r²SCAN gives the 11 O atoms (those within 4 Å of the defect) at an O vacancy (charge +2; the missing O was bonded to 2 In and 2 Zn; nearest metals Zn at 2.2 Å, In at 2.3 Å, In at 2.4 Å, Zn at 2.5 Å and Zn at 3.4 Å) in InGaZnO4 in the amorphous phase (remark: not checked against measurements; a learned potential made the glass; without the cell's charged background, about 0.2 eV higher per unit of positive charge) a mean initial-state O 1s binding-energy shift (relative to the same atoms without the defect) of 0.31 eV.